Calculated properties

a-GaZnO (Ga:Zn = 2:1), O atom (bonded to 1 Ga and 2 Zn; 2.54 Å from the defect) at an O vacancy holding one H (charge -1; as H on metal; the missing O was bonded to 3 Ga; nearest metals Ga at 1.6 Å, Ga at 1.7 Å, Ga at 2.2 Å, Zn at 3.3 Å and Ga at 3.5 Å) by HSE06 on r²SCAN geometries (remark: such values missed their lab check; a learned potential made the glass; metals trap two of the electrons) → quadrupole coupling C_Q of ¹⁷O 5.63 MHz
amorphous In-Ga-Zn oxide (In:Ga:Zn = 1:3:2), O atom (bonded to 1 In and 3 Ga at 1.88 to 2.39 Å), defect-free, quenched sample 8 by r²SCAN with semicore states (remark: such values missed their lab check; a learned potential made the glass) → quadrupole coupling C_Q of ¹⁷O 3.13 MHz
a-InGaZnO₄ at a low density of 5.53 g/cm³, O atom (bonded to 2 In and 1 Ga; to 3 In and 1 Ga without the defect; 2.91 Å from the defect) at an O vacancy with one H 2.6 Å away (charge -1; as H on metal; the missing O was bonded to 2 In and 1 Zn; the metals nearest to the vacant site are In at 1.5 Å, In at 1.9 Å, Zn at 3.3 Å, Zn at 3.4 Å and Zn at 3.5 Å) by r2SCAN (remark: such values missed their lab check; a learned potential made the glass; the structure isn't a minimum in HSE06; metals trap two of the electrons, and in HSE06 such forms are almost never as stable as charge +1) → quadrupole coupling C_Q of ¹⁷O 4.67 MHz, field-gradient asymmetry η 0.58
amorphous Al2O3 with 7.2 OH per nm², C atom (bonded to 2 H, N and C; one of 4 alike) of intact adsorbed Zr(NEtMe)4, coverage 0.45 per nm² by r²SCAN ΔSCF on r²SCAN+rVV10 geometries (remark: its lab check passed, but had no case like this; one small patch, and a learned potential made the glass; the surface is metastable, as it has a lower form; at best metastable, as a reacted form is lower; a bond of the surface opens) → core-level C 1s binding energy (from the vacuum level of the adsorbate-free surface, calibrated to one measured line) 290.72 eV
amorphous-phase In₂O₃, O atom (of a hydroxyl; neighbours In at 2.22 Å (which has 5 O), In at 2.30 Å (6 O), In at 2.38 Å (6 O); H at 0.980 Å; 0.98 Å from the defect) at interstitial H (charge +1; as a hydroxyl; nearest metals In at 2.4 Å, In at 2.6 Å, In at 2.7 Å, In at 2.9 Å and In at 3.0 Å) by LAK ΔSCF on r²SCAN geometries (remark: a learned potential made the glass; without the cell's charged background, about 0.2 eV higher per unit of positive charge) → core-level O 1s binding-energy shift (relative to its element's mean in the defect-free film) 1.73 eV
(110) surface of tungsten, initially bare, with 3.5 fluorine atoms added per square nanometer, recoil ejection of WF from the surface, WF kicked as a unit along the outward surface normal, shared ligands included, bound by 10 W-W and 1 F-W bonds, W 1.57 Å below the topmost atom, 0.85 nm² supercell, T = 0 K, one 11.69 eV recoil trajectory by r²SCAN molecular dynamics → greatest force pulling the WF back 5.03 eV/Å, rise of the WF at the greatest force 1.79 Å, angle of its flight from the normal (as the WF comes clear) 18 degrees, kinetic energy of its lateral motion (as the WF comes clear) 0.05 eV, kinetic energy of its rotation and vibration (as the WF comes clear) 0.29 eV, kinetic energy of the slab (as the WF comes clear) 0.75 eV
hydroxylated m-ZrO₂(001) with 7.5 bridging OH/nm², band of the bend of OH bonded to two Zr (the 3rd highest in wavenumber of 3 such; 3 modes per cell) at the reacting site before the step O-H* + MoO2Cl2 → O-MoO2Cl* + HCl, cell area 1.1 nm² by r²SCAN+rVV10 (remark: such values missed their lab check in r2SCAN+rVV10; less sure, as it couples to atoms that were held) → harmonic wavenumber of the band's lowest mode 572 cm-1, harmonic wavenumber of the band's highest mode 594 cm-1
gas-phase reaction Hf(CH3)2Cp2 + HOSiH2OSiH2OH → Hf(OSiH2OSiH2OH)(CH3)2Cp + CpH, path: direct proton transfer from the second OH; second reactant: a molecular model of a pair of neighbouring silanols; surface modeled: silica by ωB97M-V//ωB97X-D3(BJ) (remark: not checked against measurements; part of the path wasn't followed, so the barrier may be higher) → transition-state enthalpy at 298 K (relative to the separated reactants, singlet path, step 2 of 2) 29.2 kJ/mol
gaseous InH(NEt2), name: (diethylamido)hydridoindium by binary-encounter-Bethe (BEB) theory on G0W0 levels//ωB97X-D3(BJ) (remark: not checked against measurements) → electron energy at the peak of the ionization cross section 72 eV
Sn on Ga's site with added H near the interface of amorphous Al2O3 on β-Ga2O3(-201), β-Ga₂O₃, d = 2.3 Å from interface 1 by r2SCAN (remark: one site in one model; shallow levels aren't counted; its depth differs with its charge) → stable charge across the gap of β-Ga2O3 2 e
amorphous SiO₂ film surface carrying 4.1 fluorine atoms per nm², etch step (*O)SiF3 + CF3(g) → *O• + SiF3(CF3)(g) (CF3• breaking the last Si-O back bond, from the Si side; once the site has reacted with 1 HF), 1.45 nm² cell, Si site starting with 1.56, 1.56 and 1.57 Å bonds to F and one 1.60 Å bond to O by HSE06-D3(BJ)//r²SCAN+rVV10 with a ωB97M-V cluster correction (remark: not checked against measurements; one patch of a glass that a learned potential made; one site of one small amorphous model; the surface is metastable, as it has a lower form) → adsorption energy before reaction (negative if bound) -0.26 eV, reaction energy (from the separated reactants to the separated products) 2.62 eV, reaction energy (from the separated reactants to the adsorbed products, before desorption) 2.29 eV, desorption energy of the gaseous product 0.33 eV
alpha-Ga₂O₃, Ca substituting for Ga (Ca(Ga)) by HSE06 (remark: the carriers may be the host's own; a charge may not be stable; not checked against measurements) → highest stable charge 2 e
OSG (SiCOH) with one methyl group per Si atom (modeled as Si₂₂C₂₂O₃₃H₆₆), reaction Si-O + H2S → Si-SH + H-O of one molecule with one Si-O bond, at one 1.64 Å bond picked for a low transition state, with the attacked Si bonded to 3 O and 1 C, and the leaving O to 2 Si at an angle of 127° to the bond, before the molecule comes by r²SCAN+rVV10 (remark: the glass is a bond-switching model) → Bader charge of the attacked Si 3.14 e, Bader charge of the leaving O -1.64 e
first transition state in the aqueous cleavage of the Si-O bond of Si(CF3)(OH)2-OSiH3 (a cluster model of a low-k film or a silane's monolayer) by water (helped by H3PO4), 3 further explicit waters, etchant at 1 mol/L, associative path; at this point: Si-O forms by B3LYP-D4/C-PCM → Si-O distance (bond to the leaving group) 1.622 Å, magnitude of the imaginary frequency 74 cm-1, Si-O distance (forming bond) 2.235 Å, angle between the forming bond and the bond to the leaving group 84 degrees
GaMe3 adsorbed on Ge(110), with one H on each top Ge atom, not dissociated, surface concentration 0.74E14 cm-2 by ωB97M-V//r²SCAN+rVV10 (remark: not checked against measurements) → adsorption energy (negative if bound) -0.45 eV
ZrHfO₄ in Pc, #7, Sr substituting for Hf adjacent to Ta substituting for Hf (Sr(Hf)–Ta(Hf)), polar orthorhombic phase, Hf and Zr in alternate (001) planes, charge 0, spin 1/2, about C1 symmetry, nucleus: O with 1 O at 2.08 Å, 2 Zr at 2.20 to 2.33 Å and 2 Hf at 2.21 to 2.24 Å, 2.08 Å from the atom with the most spin by HSE06 (remark: this charge is never the stable one) → isotropic ¹⁷O hyperfine coupling a -74.7 MHz, axial ¹⁷O hyperfine coupling b (A∥ = a + 2b) -59.0 MHz, quadrupole coupling eQVzz/h of ¹⁷O -5.41 MHz, field-gradient asymmetry η 0.31, net spin on the atom (in its Voronoi cell) 0.357 electrons, net s spin on the atom (in its PAW sphere) 0.011 electrons
product complex of the gas-phase ligand exchange Nb(N(CH3)2)5 + BH3 → NbH(N(CH3)2)4 + BH2N(CH3)2, singlet spin state by r²SCAN-D4//ωB97X-D3(BJ) (remark: not checked against measurements) → enthalpy at 298 K relative to the separated reactants -161.1 kJ/mol
aqueous [Al(C6H4O2)3]³⁻, octahedral, singlet, ligand bound by 6 phenolic O; ligand, in any protonation state: catecholate by B3LYP-D4/C-PCM with 12 explicit outer waters → mean bond length from Al to the ligand's phenolic O 1.919 Å, number of hydrogen bonds donated to the outer waters 0.00, number of hydrogen bonds accepted from the outer waters 9
TiN(001)/amorphous SiO₂/TiN(001) with an excess of 1.7 O atoms nm⁻², Si atom (bonded to 2 O at 1.66 to 1.76 Å, 1 N at 1.93 Å and 1 Ti at 2.56 Å; 2.9 Å from the defect's centre; 2.0 Å into the amorphous SiO2 from the electrode's outer plane) at H on O's site (2.0 Å into the amorphous SiO2 from the electrode's outer plane) in a stack by r²SCAN ΔSCF (remark: atoms' shifts narrowly missed their lab check; one small model of the interface; the frozen core made Si's shifts 12% too large in test molecules) → core-level Si 2p binding-energy shift (relative to the same atom without the defect) -1.61 eV
amorphous HfO2 with 6.7 F per nm², Cl atom (bonded to Si, and to Hf of the surface) of intact adsorbed SiMe3Cl, coverage 0.84 per nm² by r²SCAN ΔSCF on r²SCAN+rVV10 geometries (remark: not checked against measurements; one small patch, and a learned potential made the glass; the surface is metastable, as it has a lower form) → core-level Cl 2p3/2 binding-energy shift (relative to Cl bonded to Si in gaseous SiMe3Cl) 0.46 eV, initial-state part of the Cl 2p3/2 shift (relative to Cl bonded to Si in gaseous SiMe3Cl) 1.77 eV, final-state (screening) part of the Cl 2p3/2 shift (relative to Cl bonded to Si in gaseous SiMe3Cl) -1.31 eV
gaseous B(NH2)3 by ωB97X-D3(BJ) → dipole moment 0.03 D
ScF3(100) at its sixfold site, reaction Sc(Me2amd)* + F* + H(Me2amd)(g) → Sc(Me2amd)2* + HF(g) (Me2amd = N,N'-dimethylacetamidinate) at a top Sc atom (originally bonded to 6 F), 1.62 nm² cell by rev-vdW-DF2//r²SCAN+rVV10 (remark: not checked against measurements; a state may be metastable) → reaction energy of the ligand's uptake 1.01 eV
lone tungsten adatom on a pseudomorphic Pt monolayer film on Ir(111) by PBEsol (remark: not checked against measurements; the added element's arrangement is assumed) → hopping diffusion barrier in the easiest direction 0.354 eV, barrier for exchange with a surface atom 1.002 eV
elementary step Al(C₂H₅)₃* → Al(C₂H₅)₂* + C₂H₅* on RhAl(110) (Al/Rh termination) precovered with 3.0 PF₃ per nm², surface cell area 1.01 nm² by harmonic transition-state theory on rev-vdW-DF2 (remark: this method missed its lab check on clean surfaces' barriers; a bond is so stretched that an adsorbate may be little more than its pieces; the layer rearranges into a higher form than its reference, and a lower one may exist; an adsorbed state may be short-lived; it may split as it lands; may be too fast, as any rise to the separated fragments isn't counted) → log10 of the forward rate constant in s⁻¹ (200 °C) 10.3, log10 of the forward rate constant in s⁻¹ (300 °C) 10.6, log10 of the forward rate constant in s⁻¹ (400 °C) 10.9